Within harmonic transition-state theory on RPBE//rev-vdW-DF2, CH$_3$CH$_2$OH* → CH$_3$CHOH* + H* on Rh(111) precovered with 3.0 PF$_3$/nm² (supercell area of 1.01 nm²) (remark: the reactant is unbound in this method, so this means little) is found to have a log₁₀ of the forward rate constant k$_f$ (s⁻¹) at 200 °C of 6.3, a log₁₀ of the forward rate constant k$_f$ (s⁻¹) at 300 °C of 7.5 and a log₁₀ of the forward rate constant k$_f$ (s⁻¹) at 400 °C of 8.3.

Within harmonic transition-state theory on optB88-vdW//rev-vdW-DF2, the reaction Mo((CH3)3CN)2(N(CH3)2)2* → Mo(CH3C(CH2)(CH3)N)((CH3)3CN)(N(CH3)2)2* + H* on Mo(321) precovered with 7.8 O per nm² (1.67 nm² cell) (remark: the same calculation in rev-vdW-DF2 missed its lab check on clean surfaces' barriers; the layer rearranges into a higher form than its reference, and a lower one may exist; it may split as it lands; may be too fast, as any rise to the separated fragments isn't counted) is found to have a log₁₀ of the forward rate constant k$_f$ (s⁻¹) at 200 °C of 5.2, a log₁₀ of the forward rate constant k$_f$ (s⁻¹) at 300 °C of 6.6 and a log₁₀ of the forward rate constant k$_f$ (s⁻¹) at 400 °C of 7.5.

H$_2$O* → OH* + H* on Ru(0001) precovered with 2.9 PF$_3$/nm² (supercell area of 1.02 nm²) was studied in harmonic transition-state theory on optB88-vdW//rev-vdW-DF2 (remark: the same calculation in rev-vdW-DF2 missed its lab check on clean surfaces' barriers), where its log₁₀ of the forward rate constant k$_f$ (s⁻¹) at 200 °C equals 4.1, its log₁₀ of the forward rate constant k$_f$ (s⁻¹) at 300 °C equals 5.5, its log₁₀ of the forward rate constant k$_f$ (s⁻¹) at 400 °C equals 6.5 and its log10 of the reverse reaction rate per site in s⁻¹ at unit coverages and 300 °C equals 2.5.

Within harmonic transition-state theory on rev-vdW-DF2, *CCCH$_2$CH$_2$C(O)O → *CCCH$_2$CH$_2$CO + *O over Ir(100) (remark: this method missed its lab check on barriers) is found to have a log₁₀ of the forward rate constant k$_f$ (s⁻¹) at 200 °C of 9.6, a log₁₀ of the forward rate constant k$_f$ (s⁻¹) at 300 °C of 10.0, a log₁₀ of the forward rate constant k$_f$ (s⁻¹) at 400 °C of 10.4 and a log10 of the reverse reaction rate per site in s⁻¹ at unit coverages and 300 °C of 7.7.

Within harmonic transition-state theory on optB88-vdW//rev-vdW-DF2, the reaction Si2H6* → SiH3SiH2* + H* on Ni/Si-terminated NiSi(111) precovered with 1.9 dmap per nm² (1.54 nm² cell, dmap: 1-dimethylamino-2-propoxide) (remark: the same calculation in rev-vdW-DF2 missed its lab check on clean surfaces' barriers; an adsorbed state may be short-lived; the layer has a lower arrangement that the search missed; the surface itself rearranges) is found to have a log₁₀ of the forward rate constant k$_f$ (s⁻¹) at 200 °C of 12.5, a log₁₀ of the forward rate constant k$_f$ (s⁻¹) at 300 °C of 12.6 and a log₁₀ of the forward rate constant k$_f$ (s⁻¹) at 400 °C of 12.7.